DFT results

Compound	Symmetry	Functional	E_f [eV/atom]
Nb2HgZn5	P4/mmm	r2SCAN+rVV10	-0.1
MgPd₂Pb	I4/mmm	DFT (r2SCAN)	-0.5